According to r²SCAN, Pt2WSi3 in Pmc21 has a density of states within about 0.4 eV of the Fermi level of 0.198 states/eV per atom.

At the HSE06 level, a (100)-oriented PdNbTa surface in P4/nmm (film 6.5 angstroms in thickness) (remark: doubtful: it includes the strain energy of another functional's geometry) shows a surface energy of 2.75 J/m2.

At the r²SCAN level, the Cd_Cu defect in CuAuZr in P-6m2 (1/12 substitution) shows a lattice constant a of 4.526 Å, a lattice constant c of 2.883 Å, a mean distance from the doped site to its 11 nearest neighbours of 2.934 Å and a change in volume per atom of 0.631 %.

According to PBEsol, the neutral Ru_Al defect (14-fold site) in Al3Rh2Ru in P4/mmm (supercell of 24 atoms) has a density of states within about 0.4 eV of the Fermi level of 0.438 states/eV per atom.

At the MS1 level, the Nb_Ga defect in delafossite copper gallium oxide (Nb doping level: 25%) (remark: doubtful: the moment doesn't fit the electron count, so bands are partly filled on this k-mesh) shows a net spin moment of the cell of 1.849 μB and a largest spin moment on one atom of 1.242 μB.

According to PBEsol, the Re_Al defect in chromium aluminum carbide MAX phase in P63/mmc (1/8 substitution) has a density of states within about 0.4 eV of the Fermi level of 0.858 states/eV per atom, a spin polarisation near the Fermi level of 0.67 %, a net spin moment of the cell of 0.211 μB and a largest spin moment on one atom of 0.347 μB.

At the HSE06 level, the Hf_W defect in WTa3 in P4/mmm (1/8 substitution) shows a density of states within about 0.4 eV of the Fermi level of 0.909 states/eV per atom.

At the optB88-vdW level, a (100) film of Na4InBr5 (about 14 Å thick ({310} on the underlying cubic axes)) shows a calculated band gap of 2.09 eV.

At the OFR2 level, the Sn_Al defect (next to 2 Al, 4 B and 8 Fe) in Al3Fe4B2 in P4/mmm (1/12 substitution) shows a density of states within about 0.4 eV of the Fermi level of 0.503 states/eV per atom.

At the r²SCAN level, the (100) surface of MgLaSn in I4/mmm (9.1 Å film) shows a surface energy of 1.07 J/m2.

At the SCAN+rVV10 level, the Br_Se defect (next to 2 In, 1 Sb and 1 Se) in InSbSe4 in P2/m (1/16 substitution) (remark: doubtful: it relaxed to a cell whose proportions differ from the given one's by over 8%) shows a density of states within about 0.4 eV of the Fermi level of 0.243 states/eV per atom.

According to HSE06, Zr substituting for V (site 2 of 2) in Ag2V4O11 in P-1 (1 in 8) has a net spin moment of the cell of 1 μB and a largest spin moment on one atom of 0.509 μB.

According to r²SCAN, a neutral B interstitial in IrAu2Zn5 in C2/m (32-atom cell, from the pure elements) has a formation energy of 1.32 eV.

At the HSE06 level, a (110)-oriented BiIn3Ag2 surface in Fmm2 (film 4.9 angstroms in thickness) shows a calculated band gap of 0.00 eV.

According to PBEsol, Bi substituting for Sb (next to 2 Mo, 3 Sb and 1 V) in VMoSb4 in Cm (1 in 24) has a density of states within about 0.4 eV of the Fermi level of 0.535 states/eV per atom.

At the PET-MAD-S 1.6 (machine-learned potential) level, the Pt_Ir defect in InIr2Sc4 in R-3m (1/8 substitution) shows a substitution energy of -0.78 eV.

According to rSCAN, Cs2MnCl4 in C2/m has a largest spin moment on one atom of 4.405 μB. Experiment gives Cs2MnCl4 (α (low-temperature, K2NiF4 type), I4/mmm) an ordered moment of 4.9 μB (for Mn, 4.2 K, neutron diffraction).

At the PBEsol level, a film with its surfaces parallel to the (100) planes of HfScMg (≈8 Å thick, Mg → In substitution at the outermost Mg sites) shows a density of states within about 0.2 eV of the Fermi level of 1.184 states/eV per atom.

At the r²SCAN level, TiVO4 in Pmc21 shows a largest spin moment on one atom of 0.799 μB.

At the r2SCAN+D3(BJ) level, the Se_S defect (next to 2 Ta and 1 W) in WTa3S6Te2 in P1 (1/24 substitution) (remark: doubtful: it includes the strain energy of another functional's geometry) shows a substitution energy of 0.49 eV.

According to HSE06, Sc6S5 in C2/m has a volume of 18.4 Å³/atom.

According to HSEsol, a (110)-oriented Mo2Nb2CN3 surface in P2/m (film 5.1 angstroms in thickness) (remark: doubtful: it includes the strain energy of another functional's geometry) has a surface energy of 2.74 J/m2.

At the HSE06 level, a (11-20)-oriented RuTaGe surface in P-6m2 (film 8.5 angstroms in thickness) shows a work function of 4.43 eV.

At the HSE06 level, the (11-20) surface of Mg2Zn3SSe4 in R3m (6.0 Å film) shows an electron affinity of 3.19 eV.